DFT results

## InGaZnO4 in the amorphous state, Zn atom (neighbours O at 1.89, 2.06, 2.07, 2.07 and 2.31 Å; nearest metal In at 2.98 Å; 3.09 Å from the defect) at interstitial H (charge +1; as a hydroxyl; nearest metals Zn at 2.3 Å, In at 2.5 Å, Zn at 2.6 Å, Ga at 2.6 Å and Zn at 2.8 Å)
LAK ΔSCF on r²SCAN geometries results
remark: not checked against measurements; a learned potential made the glass; without the cell's charged background, about 0.2 eV higher per unit of positive charge
XPS chemical shift ΔEb of the Zn 2p level relative to its mean in the defect-free film: 0.46 eV